When monoclinic ZnCaRbBr5 (space group #15) is calculated with r²SCAN+rVV10, the electron effective mass is 0.42 m₀.
We ran r2SCAN on cubic Np3AcK4O12 (space group #229) and found that its electron effective mass is 3.50 m₀.
When rhombohedral PaHo3K3S8 (space group #166) is calculated with r²SCAN+rVV10, the electron effective mass is 0.85 m₀.
When rhombohedral GaLuSe2 (space group #166) is calculated with r²SCAN+rVV10, the electron effective mass is 0.51 m₀.
When antifluorite Rb2Te (space group Fm-3m) is calculated with r²SCAN+rVV10, the electron effective mass is 0.32 m₀.
We ran r2SCAN on hexagonal CuLa3SiS7 (space group #173) and found that its electron effective mass is 1.10 m₀.
We ran r²SCAN+rVV10 on rhombohedral Sr4N2ICl (space group #166) and found that its electron effective mass is 0.53 m₀.
We ran r²SCAN+rVV10 on KLiSnSe2 (space group C2/m) and found that its electron effective mass is 0.29 m₀.
When cubic ordered Ga0.75Al0.25Sb (space group #215) is calculated with r²SCAN+rVV10, the electron effective mass is 0.15 m₀.
When hexagonal AgBaSb (space group #194) is calculated with r²SCAN+rVV10, the electron effective mass is 0.30 m₀.
We ran r2SCAN on MgZrS3 (space group P21/m) and found that its electron effective mass is 0.79 m₀.
We ran r²SCAN+U on orthorhombic FeZnTl2F6 (space group #71) and found that its electron effective mass is 0.53 m₀.
When hexagonal Rh2K3Cl9 (space group #194) is calculated with r²SCAN+rVV10, the electron effective mass is 1.50 m₀.
When triclinic HfCa4N4 (space group #2) is calculated with r2SCAN, the electron effective mass is 0.45 m₀.
When monoclinic Mg3K2S4 (space group #13) is calculated with r²SCAN+rVV10, the electron effective mass is 0.32 m₀.
We ran r²SCAN+rVV10 on monoclinic C14H14CdN4S2 (space group #14) and found that its electron effective mass is 6.20 m₀.
We ran r²SCAN+U on Mn2P5O16 (space group P2/c) and found that its electron effective mass is 9.50 m₀.
When RaHgO2 (space group R-3m) is calculated with r²SCAN+rVV10, the electron effective mass is 0.54 m₀.
We ran r2SCAN on Ca3AlP3 (space group Cmce) and found that its electron effective mass is 0.63 m₀.
When C9H12N2O3 (space group P-1) is calculated with r²SCAN+rVV10, the electron effective mass is 9.20 m₀.
When trigonal MoIn2Ba3O9 (space group #164) is calculated with r2SCAN, the electron effective mass is 2.60 m₀.
We ran r²SCAN+rVV10 on orthorhombic magnesium ditelluride (space group #58) and found that its electron effective mass is 0.44 m₀.
When BaGd2CuO5 (space group Pnma) is calculated with r2SCAN, the electron effective mass is 12.00 m₀.
When monoclinic MgCeK2Se4 (space group #10) is calculated with r²SCAN+rVV10, the electron effective mass is 43.00 m₀.